Computed values

compound & space group & system & theory & remark & result \\
\hline
bare GaN(10-10) & - & surface N atom (bonded to 3 Ga, and to C of the adsorbate; 0.1 Å below the adsorbate-free surface's top heavy atom) beside intact adsorbed Mo(CO)6, coverage 1.01 per nm² & r2SCAN on r2SCAN+rVV10 geometries & - & ground-state Bader charge of N -1.50 e; net Bader charge of the core-ionized nitrogen atom, core-hole charge included -1.32 e \\
clean Cu(111) & - & N atom (bonded to 2 C and Si) of intact adsorbed SiH2(NEt2)2, adsorbate coverage of 0.67 per nm² & r2SCAN on r2SCAN+rVV10 geometries & - & ground-state Bader charge of N -1.56 e; net Bader charge of the core-ionized nitrogen atom, core-hole charge included -1.34 e; extra electrons in the adsorbate's Bader volumes with the core hole relative to the ground state (overestimate of charge transfer) 0.53 \\
amorphous HfO₂ sandwiched between TaN(001) electrodes with 4.8 additional O atoms/nm² & - & N atom (bonded to 5 Ta at 2.02 to 2.32 Å; 2.3 Å from the defect's centre; 1.4 Å into the electrode from the electrode's outer plane) at interstitial O (3.2 Å into the electrode from the electrode's outer plane) in a stack & DFT (r2SCAN) & one small model of the interface; the stack has a lower, rebuilt form; includes a wider rearrangement of the stack & ground-state Bader charge of N -1.66 e \\
amorphous Al₂O₃ bearing 7.2 OH groups per square nanometer & - & N atom (in C12H31MoN4; bonded to H, 2 C and Mo; donating an H bond to O) of reacted Mo(NtBu)2(NMe2)2 (turned into C12H31MoN4 (with H from the slab, on O)), adsorbate coverage of 0.45 per nm² & r2SCAN on r2SCAN+rVV10 geometries & one small patch, and a learned potential made the glass; the surface is metastable, as it has a lower form; other products may be lower & ground-state Bader charge of N -1.21 e; net Bader charge of the core-ionized nitrogen atom, core-hole charge included -1.22 e; extra electrons in the adsorbate's Bader volumes with the core hole relative to the ground state (overestimate of charge transfer) 0.11 \\
(NH₂ + H)/Si(100)-(2×1) (one pair per dimer, all NH₂ on one side of the row) & - & N atom (bonded to 2 C and Zr; accepting an H bond from N; one of 4 alike) of intact adsorbed Zr(NMe2)4, adsorbate coverage of 0.85 per nm² & r2SCAN on r2SCAN+rVV10 geometries & - & ground-state Bader charge of N -1.28 e; net Bader charge of the core-ionized nitrogen atom, core-hole charge included -1.22 e; extra electrons in the adsorbate's Bader volumes with the core hole relative to the ground state (overestimate of charge transfer) 0.11; max–min spread in initial-state N 1s chemical shifts among like atoms 0.49 eV \\
bare W(110) & - & N atom (bonded to N, and to 3 W of the surface) of intact adsorbed N2O, coverage 0.88 per nm² & r2SCAN on r2SCAN+rVV10 geometries & at best metastable, as a reacted form is lower & ground-state Bader charge of N -0.86 e; net Bader charge of the core-ionized nitrogen atom, core-hole charge included -0.90 e; extra electrons in the adsorbate's Bader volumes with the core hole relative to the ground state (overestimate of charge transfer) 0.87 \\
rutile SnO₂(110) hydroxylated to 4.7 terminal OH and 4.7 bridging OH per nm² & - & N atom (in H3N2; bonded to 2 H and N; accepting an H bond from O, donating an H bond to O) of the adsorbed product of the step OH* + N2H4 → NHNH2* + H2O, adsorbate coverage of 0.78 per nm² & r2SCAN on r2SCAN+rVV10 geometries & the product may have lower forms & ground-state Bader charge of N -0.86 e; net Bader charge of the core-ionized nitrogen atom, core-hole charge included -0.99 e; extra electrons in the adsorbate's Bader volumes with the core hole relative to the ground state (overestimate of charge transfer) 0.31 \\
clean Si₀.₅Ge₀.₅(100)-p(2×2) with buckled dimers & - & N atom (in FN; bonded to F, and to Si and Ge of the surface) of reacted NF3 (split into FN (on Ge and Si), F (on Si) and F (on Ge)), adsorbate coverage of 0.82 per nm² & r2SCAN on r2SCAN+rVV10 geometries & one random arrangement of the alloy; other products may be lower; less sure, as electrons probably drifted into a level that the hole pulls down & net Bader charge of the core-ionized nitrogen atom, core-hole charge included -0.83 e; extra electrons in the adsorbate's Bader volumes with the core hole relative to the ground state (overestimate of charge transfer) 0.62 \\
hydroxylated monoclinic HfO2(-111), with 2.3 terminal OH, 2.3 bridging OH and 2.3 H2O per nm² & - & N atom (in C12H33HfN4; bonded to H, 2 C and Hf) of reacted Hf(NEtMe)4 (turned into C12H33HfN4 (with H from the slab, on Hf and O)), coverage 0.76 per nm² & r2SCAN on r2SCAN+rVV10 geometries & other products may be lower & ground-state Bader charge of N -1.17 e; net Bader charge of the core-ionized nitrogen atom, core-hole charge included -1.20 e; extra electrons in the adsorbate's Bader volumes with the core hole relative to the ground state (overestimate of charge transfer) 0.10 \\
bare C54-TiSi2(001) & - & N atom (bonded to 2 Si and 2 Ti of the surface) of reacted Co(CO)3(NO) (split into C3CoO3 (on Si and Ti), N (on Si and Ti) and O (on Si and Ti)), coverage 0.64 per nm² & r2SCAN on r2SCAN+rVV10 geometries & the thin slab distorts; the surface is metastable, as it has a lower form; other products may be lower & ground-state Bader charge of N -2.11 e; net Bader charge of the core-ionized nitrogen atom, core-hole charge included -1.70 e; extra electrons in the adsorbate's Bader volumes with the core hole relative to the ground state (overestimate of charge transfer) 0.61 \\
additional N atom in a-Ti₃₅Al₁₅N₅₀ & - & in one cell, at the most stable site, with nearby atoms Al 1.88, Ti 2.05, Ti 2.08, Ti 2.09, Ti 2.09 Å away & DFT (r2SCAN) & a learned potential made the glass & Bader charge QB of nitrogen -1.79 e; approximate partial molar volume of nitrogen (per atom) 6.1 Å3; shift in the cell's net magnetic moment on N addition -2.05 μB; maximum host-atom displacement (N atom) 0.50 Å \\
AlN(10-10) with one OH adsorbed at each top-layer Al site and one H at each top-layer N site & - & N atom (in C6H18N3Ti; bonded to 2 C and Ti; one of 3 alike) of the adsorbed product of the step O-H* + Ti(NMe2)4 → O-Ti(NMe2)3* + HNMe2, adsorbate coverage of 1.08 per nm² & r2SCAN on r2SCAN+rVV10 geometries & the surface is metastable, as it has a lower form; the product may have lower forms & ground-state Bader charge of N -1.28 e; net Bader charge of the core-ionized nitrogen atom, core-hole charge included -1.19 e; extra electrons in the adsorbate's Bader volumes with the core hole relative to the ground state (overestimate of charge transfer) 0.15; max–min spread in initial-state N 1s chemical shifts among like atoms 0.19 eV \\
ZrO₂(-111) (monoclinic, hydroxylated, bridging OH at 4.5 nm⁻²) & - & N atom (bonded to H, C and N; donating an H bond to O) of intact adsorbed 1,2,4-triazole, adsorbate coverage of 0.75 per nm² & r2SCAN on r2SCAN+rVV10 geometries & - & ground-state Bader charge of N -0.91 e; net Bader charge of the core-ionized nitrogen atom, core-hole charge included -0.96 e; extra electrons in the adsorbate's Bader volumes with the core hole relative to the ground state (overestimate of charge transfer) 0.14 \\
hydroxylated β-Ga2O3(010), with 5.8 terminal OH and 5.8 bridging OH per nm² & - & N atom (in C6H18N3Ti; bonded to 2 C and Ti, and to Ga of the surface) of the adsorbed product of the step O-H* + Ti(NMe2)4 → O-Ti(NMe2)3* + HNMe2, coverage 0.73 per nm² & r2SCAN on r2SCAN+rVV10 geometries & the product may have lower forms & ground-state Bader charge of N -1.25 e; net Bader charge of the core-ionized nitrogen atom, core-hole charge included -1.20 e; extra electrons in the adsorbate's Bader volumes with the core hole relative to the ground state (overestimate of charge transfer) 0.26 \\
tantalum hemicarbide & P-3m1, trigonal & N bound to the C vacancy, nitrogen with 6 Ta in its first coordination shell & DFT (r2SCAN) & - & QTAIM atomic charge q(N) -1.79 e; Bader atomic volume of nitrogen 10.2 Å3 \\
amorphous Ta₂O₅ sandwiched between TiN(001) electrodes with 5.2 additional O atoms/nm² & - & N atom (bonded to 4 Ti at 2.08 to 2.17 Å and 1 Al at 2.09 Å; bonded to the added Al; in the electrode's outer plane) at Al on Ti's site (0.3 Å outside the electrode's outer plane) in a stack & DFT (r2SCAN) & one small model of the interface & ground-state Bader charge of N -1.79 e \\